Formula & System & Theory & Remark & σ_surf along the 7.26 Å cell vector (tension-positive convention) [N/m] & in-plane surface stress normal to the 7.26 Å lattice vector (positive = tensile) [N/m] & Magnitude of the surface shear stress along the 7.26 Å cell edge [N/m] \\
\hline
a free-standing (111) film of 8 cation layers cut from monoclinic (P21/c) HfO2 & with 4 × (O replaced by 2 F) on each face per 49 Å² cell & r²SCAN+rVV10 & not checked against measurements & -0.24 & 1.70 & 0.95 \\